Ge2O7TlY (C2)
functional: HSE
net moment: 0.00 μB/atom

tetragonal BaNi2P4
functional: r2SCAN+rVV10
net moment: 0.00 μB/atom

strontium mercury germanide (SrHg3Ge) (P4/nmm)
functional: r²SCAN
net moment: 0.00 μB/atom

Sr3As11P3 (P1)
functional: r2SCAN+rVV10
net moment: 0.00 μB/atom

BFO2Sn (C2)
functional: r2SCAN+rVV10
net moment: 0.00 μB/atom

thallium nickel sulfide (TlNi2S3) (R-3m)
functional: r²SCAN
net moment: 0.00 μB/atom

rubidium selenide (Pnma)
functional: r²SCAN
net moment: 0.00 μB/atom

titanium niobium carbide (TiNbC) (Cmmm)
functional: r²SCAN
net moment: 0.00 μB/atom